Compound	Space group	Case	Functional	Remark	Result
orthorhombic AgPdZr4	Cmmm	-	HISS+SOC	-	calculated electronic band gap 0.00 eV
tetragonal InLa2Ge	P4/mmm	-	PET-MAD-S 1.6 (machine-learned potential)	-	formation energy -0.72 eV per atom
tetragonal silver tungsten sulfide	I-42m	-	hybrid DFT (HSE06)	-	calculated lowest direct bandgap 2.489 eV
tetragonal Ga8InCd3	P-4m2	-	DFT (r2SCAN)	doubtful: the cell and its end members may not have kept one structure	ΔH_mix relative to InGa2 (Fd-3m) and CdGa2 (Fd-3m) -8.979 meV per atom
tetragonal Pt4Mo	I4/m	-	HSE03	-	N(E) within ~0.4 eV of EF 0.720 states/eV per atom
VPb2I6	C2/m	-	rVV10	doubtful	CBM effective mass 1.59 mₑ
Nb3WO8	Pm-3m	+1.6% uniaxial strain along [111]	r2SCAN+SOC	-	average volume per atom 10.2 Å³ per atom
monoclinic Al2GaScN4	Cm	-1% uniaxial strain along [001]	DFT (r2SCAN)	-	calculated electronic band gap 3.56 eV